| formula | case | method | remark | result |
|---|---|---|---|---|
| rhombohedral perovskite lanthanum aluminium oxide | Rh-for-Al substitution (Rh(Al)) | DD-RSH-CAM | less sure for a partly filled d or f shell; r2SCAN misplaces the host's 4f levels; a charge may not be stable; the host's gap may be too wide | ε(−/2−) − Ev 6.16 eV; Ec − ε(−/2−) 0.25 eV |
| gas-phase protolysis Al(CH3CH(CH3)O)(CH3)2 + CH3C(O)OH → Al(CH3C(O)O)(CH3)2 + CH3CH(CH3)OH | - | r2SCAN-D4//ωB97X-D3(BJ) | - | heat of reaction ΔH at 298 K -76.8 kJ mol⁻¹ |